Task: estimate the harmonic transition-state theory on r2SCAN+rVV10//rev-vdW-DF2 result for the reaction Ru(C2H5)Cp(CO)2* → Ru(C2H4)Cp(CO)2* + H* on Ru(0001) precovered with 10.1 O per nm² (1.59 nm² of surface per periodic cell) (remark: the same calculation in rev-vdW-DF2 missed its lab check on clean surfaces' barriers; may be too fast, as any rise to the separated fragments isn't counted).
Answer: log10 of the forward rate constant in s⁻¹ (200 °C) 2.9, log10 of the forward rate constant in s⁻¹ (300 °C) 5.0 and log10 of the forward rate constant in s⁻¹ (400 °C) 6.5

Task: estimate the harmonic transition-state theory on RPBE//rev-vdW-DF2 result for the TiCl₄* + H* → TiCl₃* + HCl* step on the (0001) surface of Ti₅Si₃ with mixed Si/Ti termination (remark: the program warned about an electronic state; a much lower path may exist; the path's real top is probably higher; only an estimate, as no saddle converged).
Answer: log10 of the forward rate constant in s⁻¹ (200 °C, per site at unit coverages) -13.1, log10 of the forward rate constant in s⁻¹ (300 °C, per site at unit coverages) -8.3, log10 of the forward rate constant in s⁻¹ (400 °C, per site at unit coverages) -5.0 and log10 of the backward rate constant in s⁻¹ (300 °C, per site at unit coverages) 2.2

Q: What does harmonic transition-state theory on rev-vdW-DF2 give for the reaction Rh(EtCp)(chd)* + O* → Rh(cyclo[C(CHCH3)CHCHCHCH])(chd)* + OH* on Rh(100) (chd: 1,3-cyclohexadiene) (remark: this method missed its lab check on barriers)?
A: The log10 of the forward rate constant in s⁻¹ (200 °C, per site at unit coverages) is 4.5, the log10 of the forward rate constant in s⁻¹ (300 °C, per site at unit coverages) is 5.9 and the log10 of the forward rate constant in s⁻¹ (400 °C, per site at unit coverages) is 6.9.

Q: What does harmonic transition-state theory on optB88-vdW//rev-vdW-DF2 give for O-O bond scission in adsorbed O₂ to give 2 O* on Ir(111) precovered by 7.8 Cl nm⁻² (1.03 nm² of surface per periodic cell) (remark: the same calculation in rev-vdW-DF2 missed its lab check on clean surfaces' barriers; the layer rearranges into a higher form than its reference, and a lower one may exist; the search may have missed a lower arrangement of the layer)?
A: The log10 of the forward rate constant in s⁻¹ (200 °C) is 11.8, the log10 of the forward rate constant in s⁻¹ (300 °C) is 12.1, the log10 of the forward rate constant in s⁻¹ (400 °C) is 12.2 and the log10 of the backward rate constant in s⁻¹ (300 °C, per site at unit coverages) is 2.4.

Task: estimate the harmonic transition-state theory on optB88-vdW//rev-vdW-DF2 result for the reaction CoCp(CO)2* → Co(cyclo[CCHCHCHCH])(CO)2* + H* on Co/Si-terminated CoSi(100) precovered with 2.6 N(CH3)2 per nm² (1.56 nm² of surface per periodic cell) (remark: the same calculation in rev-vdW-DF2 missed its lab check on clean surfaces' barriers; an adsorbed state may be short-lived; may be too fast, as any rise to the separated fragments isn't counted).
Answer: log10 of the forward rate constant in s⁻¹ (200 °C) 10.2, log10 of the forward rate constant in s⁻¹ (300 °C) 10.6 and log10 of the forward rate constant in s⁻¹ (400 °C) 10.9

Task: estimate the harmonic transition-state theory on r2SCAN+rVV10//rev-vdW-DF2 result for the reaction MoOCl4* → MoOCl3* + Cl* on Mo(110) precovered with 14.3 Al per nm² (1.12 nm² cell) (remark: the same calculation in rev-vdW-DF2 missed its lab check on clean surfaces' barriers; it may split as it lands; may be too fast, as any rise to the separated fragments isn't counted).
Answer: log10 of the forward rate constant in s⁻¹ (200 °C) 8.0, log10 of the forward rate constant in s⁻¹ (300 °C) 8.8 and log10 of the forward rate constant in s⁻¹ (400 °C) 9.3

Task: estimate the harmonic transition-state theory on RPBE//rev-vdW-DF2 result for the reaction Mo((CH3)3CN)2(N(CH3)2)2* → Mo((CH3)3CN)2(N(CH3)2)* + N(CH3)2* on Si-terminated tetragonal MoSi2(112) precovered with 2.4 N(CH3)2 per nm² (1.65 nm² cell) (remark: the surface itself rearranges; the layer rearranges into a higher form than its reference, and a lower one may exist; may be too fast, as any rise to the separated fragments isn't counted; the reactant is unbound in this method, so this means little).
Answer: log10 of the forward rate constant in s⁻¹ (200 °C) -0.8, log10 of the forward rate constant in s⁻¹ (300 °C) 1.4 and log10 of the forward rate constant in s⁻¹ (400 °C) 3.0

Q: What does harmonic transition-state theory on optB88-vdW//rev-vdW-DF2 give for the reaction Al(C2H5)(dmap)* → Al(dmap)* + C2H5* on Al/Cu-terminated θ-CuAl2(101) (dmap: 1-dimethylamino-2-propoxide) (remark: the same calculation in rev-vdW-DF2 missed its lab check on barriers)?
A: The log10 of the forward rate constant in s⁻¹ (200 °C) is 1.6, the log10 of the forward rate constant in s⁻¹ (300 °C) is 3.5, the log10 of the forward rate constant in s⁻¹ (400 °C) is 4.8 and the log10 of the backward rate constant in s⁻¹ (300 °C, per site at unit coverages) is 5.2.

Task: estimate the harmonic transition-state theory on optB88-vdW//rev-vdW-DF2 result for the dissociation of adsorbed NiCl₂ into adsorbed NiCl and Cl on Al/Ni-terminated NiAl(110) with 12.8 preadsorbed H atoms per nm² (0.94 nm² of surface per periodic cell) (remark: the same calculation in rev-vdW-DF2 missed its lab check on clean surfaces' barriers; the layer rearranges into a higher form than its reference, and a lower one may exist; the barrier may be too high, as the path starts above the reactants' lowest state; the saddle has no imaginary mode on a rigid slab).
Answer: log10 of the forward rate constant in s⁻¹ (200 °C) 8.1, log10 of the forward rate constant in s⁻¹ (300 °C) 8.9 and log10 of the forward rate constant in s⁻¹ (400 °C) 9.5

Task: estimate the harmonic transition-state theory on rev-vdW-DF2 result for the reaction OH* → H* + O* on Si-terminated tetragonal WSi2(112) precovered with 14.5 O per nm² (1.24 nm² cell) (remark: this method missed its lab check on clean surfaces' barriers; the surface itself rearranges; the layer rearranges into a higher form than its reference, and a lower one may exist; the layer has a lower arrangement that the search missed; the layer rearranges into a lower form than its reference; may include a further rebuilding of the surface).
Answer: log10 of the forward rate constant in s⁻¹ (200 °C) -7.3, log10 of the forward rate constant in s⁻¹ (300 °C) -3.8 and log10 of the forward rate constant in s⁻¹ (400 °C) -1.4

Task: estimate the harmonic transition-state theory on rev-vdW-DF2 result for the reaction Sc(acac)3* → Sc(acac)2* + acac* on Al/Sc-terminated Al3Sc(111) precovered with 6.9 H per nm² (2.03 nm² cell, acac: acetylacetonate) (remark: this method missed its lab check on clean surfaces' barriers; the search may have missed a lower arrangement of the layer; DFT didn't follow the whole path; may be too fast, as any rise to the separated fragments isn't counted).
Answer: log10 of the forward rate constant in s⁻¹ (200 °C) 1.4, log10 of the forward rate constant in s⁻¹ (300 °C) 3.6, log10 of the forward rate constant in s⁻¹ (400 °C) 5.2 and log10 of the reaction probability per collision from the gas (300 °C, if the layer doesn't block it) -0.1

Q: What does harmonic transition-state theory on optB88-vdW//rev-vdW-DF2 give for the elementary step SiBr₂N(CH₃)₂* + * → SiBrN(CH₃)₂* + Br* on Mo₅Si₃(110) with Si termination (remark: the same calculation in rev-vdW-DF2 missed its lab check on barriers)?
A: The log10 of the forward rate constant in s⁻¹ (200 °C) is 9.8, the log10 of the forward rate constant in s⁻¹ (300 °C) is 10.4, the log10 of the forward rate constant in s⁻¹ (400 °C) is 10.8 and the log10 of the backward rate constant in s⁻¹ (300 °C, per site at unit coverages) is 2.4.